Computed values

Q: What does PET-OMat-S (machine-learned potential) give for Y₃Au₂Ag₃ in P6̄2m, No. 189?
A: The V/N is 23.0 Å^3/atom.

Q: What does HSE06 give for InSnSb in F4̄3m, No. 216?
A: The theoretical energy band gap is 0.00 eV.